BaMg2Ge2 (I4/mmm), dilute Ca solute
functional: r2SCAN
remark: it replaces Ba; with a chemical potential of -1.46 eV for the replaced atom
ΔH_sol (elemental solute reference): -0.86 eV